| Compound | Space group | System | Method | Remark | Result |
|---|---|---|---|---|---|
| Mg2Pb2SnS5 | R3m | (11-20) surface, 7.9 Å film | PBEsol | doubtful: the cells may differ in a second way, such as a distortion that only some of them made, so their differences needn't come from the stated change | γ_surf 0.41 J/m2 |
| ErPb15S16 | Im-3m | - | rev-vdW-DF2+U | doubtful | largest local magnetic moment (spin contribution) 2.767 Bohr magnetons |
| tetragonal AgZnCdAlS4 | I-4 | - | HSE06 | - | volume per atom 21.9 Å³/atom |
| La3Bi2Se | - | (10-10) surface slab, about 12 Å thick (on the ordered crystal's own axes), with Sb for the outermost Bi | LDA | - | density of electronic states g(E) within roughly 0.2 eV on either side of the Fermi level 0.682 states/eV per atom |
| HgPbO3 | R-3 | (11-20) surface, 5.8 Å film | HSE06 | - | calculated electronic band gap 1.92 eV |
| Li2CoSnS4 | Pc | - | PBEsol+DMFT | - | maximum long-time d-shell magnetic moment in the paramagnetic phase 2.781 Bohr magnetons; maximum equal-time d-shell moment 2.830 Bohr magnetons |
| Y6AuAg5 | P2/m | (001) surface, 15.2 Å film | HSE06 | - | WF 3.36 eV |
| tetragonal ZnAs2 (001) surface | P4_32_12 | 4.8 Å film | r2SCAN | - | ionization potential (IP) 5.07 eV |
| ZrTiN2 | P4mm | Sn substituting for Ti (site 2 of 4), 25% Sn | OFR2 | - | density of electronic states g(E) within roughly 0.4 eV on either side of the Fermi level 0.389 states/eV per atom |
| rhombohedral Zr2Nb5C3 | R-3m | - | r2SCAN+D3(BJ)-ATM | - | density of electronic states g(E) within roughly 0.4 eV on either side of the Fermi level 0.709 states/eV per atom |
| orthorhombic RhPt5In2 | Pbam | neutral Pt monovacancy (site 3 of 3), 32-atom cell | MS-PBEl | - | density of electronic states g(E) within roughly 0.4 eV on either side of the Fermi level 0.741 states/eV per atom |
| tetragonal Fe4Cu2Al3Ga3 | I4/mmm | - | SevenNet-0 (machine-learned potential) | doubtful: it relaxed to a cell whose proportions differ from the given one's by over 8% | volume per atom 12.4 Å³/atom |
| orthorhombic ScCuGa | Pnma | - | PBEsol | - | volume per atom 16.0 Å³/atom |
| Rb2ThCl2I4 | C2/m | neutral O interstitial, 36-atom cell | r2SCAN | - | calculated largest eigenvalue gap in the neighborhood of the Fermi level 2.567 eV; calculated E_LUMO − E_HOMO 2.567 eV |
| tetragonal HfGe2BiO8 (100) surface | I-4m2 | 6.8 Å film | HSEsol | doubtful: it includes the strain energy of another functional's geometry | γ_surf 0.83 J/m2 |
| CsInBr3 | P-1 | (010) surface, 22.5 Å film | LDA | doubtful: it includes the strain energy of another functional's geometry | γ_surf 0.13 J/m2 |